Task: estimate the DFT (PBEsol) result for AlGa3O6 [No. 6].
Answer: frequency of the highest optical mode at Γ in the computed cell 771.2 cm^-1 and energy relative to the composition-weighted average of Al2O3 and Ga2O3 in their R3m forms 34.97 meV atom⁻¹

Task: estimate the DFT (PBEsol) result for Sr2PbHfO6 [Fm-3m].
Answer: frequency of the highest optical mode at Γ in the computed cell 811.8 cm^-1

Q: What does PET-OMat-S (machine-learned potential) give for zincblende SiGe [No. 216]?
A: The frequency of the highest optical mode at Γ in the computed cell is 398.9 cm^-1.

Q: What does rigid-ion Morse (force field) give for Si2GeO6 [No. 5]?
A: The frequency of the highest optical mode at Γ in the computed cell is 1049 cm^-1 and the energy relative to the composition-weighted average of SiO2 and GeO2 in their P3221 forms is 7.774 meV atom⁻¹.

Q: What does SevenNet-0 (machine-learned potential) give for HfZr3O8 [No. 121]?
A: The frequency of the highest optical mode at Γ in the computed cell is 677.8 cm^-1 and the energy relative to the composition-weighted average of HfO2 and ZrO2 in their P42/nmc forms is -0.430 meV atom⁻¹.

Q: What does DFT (PBEsol) give for MgZnSe2 [No. 156]?
A: The frequency of the highest optical mode at Γ in the computed cell is 300.7 cm^-1.

Task: estimate the DFT (PBE) result for a sheet of ZrF2.
Answer: frequency of the highest optical mode at Γ in the computed cell 501.1 cm^-1

Task: estimate the DFT (r2SCAN) result for a sheet of Al3GaN4.
Answer: frequency of the highest optical mode at Γ in the computed cell 898.0 cm^-1